Formula  Theory  Remark  σ over void-adjacent sites of E(2 OH) − E(molecule) [eV]
one absorbed water molecule (undissociated or split into a hydroxyl pair) in an amorphous oxide with cation ratio In:Ga:Zn = 1:4:1  DD-PBE0  a learned potential made the glass; not checked against measurements, and a related check on crystals missed  0.37